| Crystal | Symmetry | Case | Theory | Remark | Heat of solution with respect to the pure elemental solute [eV] |
|---|---|---|---|---|---|
| Mo$_{2}$RuB$_{2}$ | Pnnm | dilute-limit La incorporation | r2SCAN | it replaces Mo; with a chemical potential of -0.34 eV for the replaced atom | 2.57 |
| WCo$_{3}$ | P$\bar{6}$m2 | dilute-limit Cu incorporation | r2SCAN | it replaces W; Another defect let the crystal relax to a form that is 4 meV per atom lower, so the crystal may be unstable, though in a metal so small a gain may come from the sampling of k-points; with a chemical potential of 0.0 eV for the replaced atom | -1.12 |
| V$_{5}$Ge$_{3}$ | I4/mcm | dilute-limit Ru incorporation | r2SCAN | it replaces V; with a chemical potential of -0.67 eV for the replaced atom | -0.52 |
| delta-AuSn | P63/mmc | dilute Sb solute | r2SCAN | it replaces Sn; with a chemical potential of -0.26 eV for the replaced atom | 0.01 |